Simulation summary

We ran r²SCAN+rVV10 on a single Ta adatom on Ru(0001) under 3% of biaxial tension (remark: this method missed its lab check on metal adatoms) and found that its adsorption energy from the free atom (negative if bound) is -8.267 eV.
We ran r²SCAN ΔSCF on an O atom (neighbours Ga at 1.82 Å (which has 4 O), Zn at 1.91 Å (4 O), Zn at 1.98 Å (4 O); 3.44 Å from the defect) at an O vacancy holding two H (charge 0; as two H on metals; the missing O was bonded to 2 Ga and 1 Zn; nearest metals Ga at 1.8 Å, Ga at 1.9 Å, Zn at 2.4 Å, Zn at 2.6 Å and Ga at 3.4 Å) in amorphous Ga-Zn oxide (Ga:Zn = 1:1) (remark: not checked against measurements; a learned potential made the glass; includes a lasting rearrangement of the glass) and found that its core-level O 1s binding-energy shift (relative to its element's mean in the defect-free film) is -0.48 eV.
We ran rev-vdW-DF2 on the reaction Si(CH3)3(N(C(CH3)(NCH3))(CH3))* → Me-amd* + Si(CH3)3* on Ni(111) (Me-amd: N,N'-dimethylacetamidinate) and found that its N-Si distance in the transition state (breaking bond) is 2.27 Å, its magnitude of the transition state's imaginary frequency (rigid slab) is 227 cm-1, its net Bader charge on the adsorbate in the transition state is -0.30 e and its zero-point correction to the forward barrier is -0.04 eV.
When the reaction Al(CH3CH(CH2)CH3)(dmap)* → Al(dmap)* + CH3CH(CH2)CH3* on Al-terminated Ni2Al3(10-11) (dmap: 1-dimethylamino-2-propoxide) is calculated with harmonic transition-state theory on optB88-vdW//rev-vdW-DF2 (remark: the same calculation in rev-vdW-DF2 missed its lab check on barriers), the log10 of the forward rate constant in s⁻¹ (200 °C) is 1.0, the log10 of the forward rate constant in s⁻¹ (300 °C) is 3.0, the log10 of the forward rate constant in s⁻¹ (400 °C) is 4.5 and the log10 of the backward rate constant in s⁻¹ (300 °C, per site at unit coverages) is 2.5.
When the aqueous reaction Si(OH)$_{3}$-NHSiH$_{3}$ + HF$_{2}$⁻ (Si–N scission, SiN_x cluster model) (6 further explicit waters, etchant at 1 mol/L, associative path) is calculated with r²SCAN-D4/SMD//B3LYP-D4 (remark: this method missed its lab check), the Gibbs energy of the reactant complex relative to the separated reactants (25 °C) is 3.7 kJ/mol, the Gibbs energy of the first transition state relative to the separated reactants (Si-F forms, 25 °C) is 46.0 kJ/mol, the Gibbs energy of the intermediate relative to the separated reactants (adduct, 25 °C) is -1.5 kJ/mol, the Gibbs energy of the second transition state relative to the separated reactants (Si-N breaks, 25 °C) is 1.1 kJ/mol and the Gibbs energy of the product complex relative to the separated reactants (25 °C) is -33.0 kJ/mol.
We ran r²SCAN molecular dynamics on a primary N recoil in BN in F-43m, cubic (bonded to 4 B, 184-atom cell at 0 K, kicked along [0.75 0.4 1], 54° from pointing at a bonded neighbour, on a line that passes 0.9 Å from the N atom 2.4 Å ahead, one trajectory after a recoil of 32.6 eV) and found that its number of vacant B sites left is 0.00, its number of vacant N sites left is 1, its number of atoms left out of place (interstitial, shifted or on another element's site) is 2, its number of atoms that took a like atom's site is 0.00 and its final distance of the struck atom from its site is 2.2 Å.
We ran PBEsol on HSE06 geometries on Cu$_{i}$-La$_{Hf}$ in baddeleyite-type HfO$_{2}$ (charge +1, spin 1/2, about C1 symmetry, nucleus: Hf with 7 O at 2.06 to 2.21 Å and 1 Cu at 2.56 Å, 2.56 Å from the atom with the most spin) and found that its net spin on the atom (in its Voronoi cell) is -0.004 electrons.
We ran rev-vdW-DF2//r²SCAN+rVV10 on the reaction Al(N2H4)* + 3 F* → Al vacancy + AlF3(N2H4)(g) at a top Al atom (originally bonded to 3 F and 3 O) on fluorinated α-Al$_{2}$O$_{3}$(0001) with 10.2 F/nm² (in a rebuilt form of the surface, 1.37 nm² cell) (remark: not checked against measurements; the surface has many rebuilt forms, and lower ones may exist) and found that its desorption energy of the etch product is 4.84 eV.
We ran DFT (r2SCAN) on an O atom (bonded to 2 Ga and 1 Zn at 1.84 to 1.94 Å) (the highest in coupling of 3 such) in amorphous GaZnO_x (Ga/Zn = 2/1) (defect-free, quenched sample 5) (remark: such values missed their lab check; a learned potential made the glass) and found that its quadrupole coupling C_Q of ¹⁷O is 5.77 MHz and its field-gradient asymmetry η is 0.41.
We ran HSE06 on r²SCAN geometries on a Zn atom (bonded to 4 O; to 5 O without the defect; 2.24 Å from the defect) at an O vacancy (charge +2; the missing O was bonded to 1 In, 1 Ga and 1 Zn; nearest metals Zn at 2.2 Å, In at 2.4 Å, Ga at 2.7 Å, Ga at 3.2 Å and Ga at 3.8 Å) in amorphous indium gallium zinc oxide with an atomic ratio of In:Ga:Zn = 1:4:1 (remark: such values missed their lab check; a learned potential made the glass) and found that its quadrupole coupling C_Q of ⁶⁷Zn is -11.0 MHz.
We ran DFT (r2SCAN) on the bound P–vacancy pair, with the vacancy on the Co site, in CoSi$_{2}$ in Fm-3m, cubic (P next to 8 Si) and found that its vibrational energy ħω of P in the fixed host (lowest of three modes) is 34 meV, its vibrational energy ħω of P in the fixed host (middle of three modes) is 34 meV and its vibrational energy ħω of P in the fixed host (highest of three modes) is 34 meV.
When a Zn atom (bonded to 4 O at 1.90 to 2.10 Å) in amorphous In-Ga-Zn oxide (In:Ga:Zn = 1:3:2) (defect-free, quenched sample 6) is calculated with DFT (r2SCAN) (remark: such values missed their lab check; a learned potential made the glass), the quadrupole coupling C_Q of ⁶⁷Zn is 24.7 MHz and the field-gradient asymmetry η is 0.44.
When the reaction NH3* + O* → NH2* + OH* on Si-terminated ZrSi2(021) (axes c < a < b) is calculated with rev-vdW-DF2, the N-H distance in the transition state (breaking bond) is 1.36 Å, the H-O distance in the transition state (forming bond) is 1.22 Å, the magnitude of the transition state's imaginary frequency (rigid slab) is 1027 cm-1, the net Bader charge on the adsorbate in the transition state is -1.50 e and the zero-point correction to the forward barrier is -0.13 eV.
We ran DFT (r2SCAN) on an O atom (bonded to 1 In and 2 Ga; 3.56 Å from the defect) at interstitial H (charge -1; as a hydroxyl; nearest metals Ga at 2.4 Å, In at 2.7 Å, In at 2.8 Å, Ga at 3.0 Å and Ga at 3.1 Å) in amorphous InGaO_x (In/Ga = 1/1) (remark: not checked against measurements; a learned potential made the glass; it may ionize in a larger cell; metals trap two of the electrons, and in HSE06 such forms are almost never as stable as charge +1; without the cell's charged background, about 0.2 eV higher per unit of positive charge; with the core hole its sign may differ) and found that its initial-state O 1s binding-energy shift (relative to its element's mean in the defect-free film) is 0.40 eV and its initial-state O 1s binding-energy shift (relative to the same atom without the defect) is 0.11 eV.
We ran HISS on an O vacancy holding one H in amorphous In-Y oxide (In:Y = 5:1) (Fermi level at the conduction band minimum, against ½O2 and ½H2) (remark: a learned potential made the glass; not checked against measurements) and found that its standard deviation over sites of the formation energy (charge +1) is 0.31 eV.
When the band of the O-H stretch of OH bonded to Ga (one mode per cell) at the reacting site after the step O-H* + AlMe3 → O-AlMe2* + CH4 on a-InGaZnO$_{4}$ surface at a coverage of 6.9 OH/nm² (1.2 nm² cell) is calculated with rev-vdW-DF2 (remark: one small patch, and a learned potential made the glass; the product may have lower forms), the mean length of the stretching bonds is 0.973 Å.